* otherwise H-saturated Si(110) surface, band of the rock of SiH2 bonded to Ge and Si (mixed with the rock of SiH3 bonded to Si; one mode per cell) at the reacting site after the step Si2H6(g) → Si2H5* + H* (at two bonded surface atoms (bare Si and bare Ge)), 1.3 nm² cell: PBEsol (remark: the product may have lower forms; less sure, as it couples to atoms that were held) harmonic frequency 305 cm^-1
* reaction RhCp(CO)2* → Rh(CO)2* + (Cp)* on Rh(100): harmonic transition-state theory on r2SCAN+rVV10//rev-vdW-DF2 (remark: the same calculation in rev-vdW-DF2 missed its lab check on barriers) log10 kb (s⁻¹ per site, unit coverages) at 300 °C 2.6, reactive sticking coefficient at 300 °C (log10) 0.0
* ferroelectric orthorhombic HfO2, complex formed by strontium at the hafnium position and tantalum at the hafnium position, charge 0, spin 1/2, about C1 symmetry, nucleus: Ta with 7 O at 1.85 to 2.27 Å, part of the defect, 3.71 Å from the atom with the most spin: PBEsol on HSE06 geometries (remark: transition-metal guests' couplings missed their lab check; this charge is never the stable one; the electron may be partly the host's own; the isotropic part lacks core polarization) tantalum-181 axial hyperfine constant (A∥ − a)/2 0.08 MHz
* wurtzite GaN [P63mc], As on N's site next to Fe on Ga's site, charge +2, spin 5/2, about Cs symmetry, nucleus: Ga with 4 N at 1.91 to 1.98 Å, 2.78 Å from the atom with the most spin: HSE06 (remark: a state with opposed spins is lower; not HSE06's ground state) spin-up minus spin-down electron count in the atom's Voronoi cell 0.001 electrons, local s-channel spin population (PAW-sphere projection) 0.001 electrons, p-orbital spin population in the atom's PAW sphere -0.002 electrons, Nd↑ − Nd↓ in the atom's PAW sphere 0.003 electrons